DFT results

With r2SCAN+rVV10, we obtain for RbBaHgAs (F-43m) a density of 6.30 g/cm³ and a cohesive energy of 2.45 eV/atom.
Calculations on antiperovskite MgNi$_{3}$C with DFT-r2SCAN yield a density of 6.52 g/cm³, an energy above competing phases of 55 meV/atom, a cohesive energy of 4.75 eV/atom and a states at Fermi level of 0.96 per eV per atom.